Calculated properties

DFT-r2SCAN run on InAlP₂ (space group P-4m2) in which Sn replaces 6.25% of the Al atoms (6.8×10²⁰ cm⁻³), atomically ordered alloy, regular array of charge-neutral dopants, local symmetry -42m, undoped lattice constants from r2SCAN (remark: not checked against measurements) finished: ⟨dNN⟩ around Sn = 2.610 Å, distance of Sn from the ideal lattice position = 0.00 Å, total spin moment per impurity = 0.93 Bohr magnetons, mean undoped-host bond length at the substitution site = 2.389 Å